compound & symmetry & system & method & remark & result \\
\hline
InNiO3 & P4mm & - & r²SCAN & not the ground state & net magnetic moment μ 0.19 μ_B/atom \\
Au$_3$In$_5$SbSn$_3$ & Amm2 & +1.5% isotropic strain within the (001) plane & GGA-PBEsol & - & N(E) within ~0.4 eV of E$_F$ 0.435 states/eV per atom; strain energy per atom 2.316 meV/atom; average in-plane normal stress (+ tensile, − compressive) 0.986 GPa \\
InGaP2 & P3m1 & +3% uniaxial strain along [11-20] & GGA-PBEsol & - & ⟨ε$_⊥$⟩ -0.754 % \\
AgAl$_2$Cu & R3m & +1% isotropic strain within the (11$\bar{2}$0) plane & PET-MAD-S 1.6 (machine-learned potential) & - & cell volume per atom 15.3 Å³ per atom \\